{"compound": "CaHBr", "space_group": "P4/nmm", "method": "PBE", "magnetic moment per atom [Bohr magnetons per atom]": 0.00}
{"compound": "FeAlO3", "space_group": "R3c", "method": "r2SCAN", "maximum on-site magnetic moment [μB]": 3.77, "magnetic polarization J [T]": 0.00, "min(E_non-FM) − EFM [meV per magnetic atom]": -213, "experiment": "FeAlO3 (orthorhombic, Pna21): saturation moment per atom 0.08 μB (powder, approximate, spontaneous magnetization per Fe)"}
{"compound": "H2PO2Cl", "space_group": "P1", "method": "r2SCAN+D4", "theoretical smallest direct gap [eV]": 4.20}
{"compound": "CaPtAu4", "space_group": "P6_3mc, #186", "method": "r2SCAN", "magnetic moment per atom [Bohr magnetons per atom]": 0.00}